DFT results

Crystal	System	Functional	Remark	Molecular E_ads, negative for exothermic adsorption [eV]
a-SiO2 slab with 4.1 surface OH per nm²	dicarbonyl(methylcyclopentadienyl)(nitrosyl)molybdenum adsorbed, 1.45 nm² cell	HSE06-D3(BJ)//r2SCAN+rVV10	not checked against measurements; one patch of a glass that a learned potential made; the slab has a lower form	-1.32